Computed values

At the HISS level, P on Si's site with added H near the SiO2/Si(001) interface, model 3 (z = 3.4 Å into Si, with z = 0 at interface 1) (remark: one site in one model; the same calculation in HSE06 missed its lab check) shows an energy of the +2/0 charge transition level above the valence-band maximum of silicon of 0.45 eV.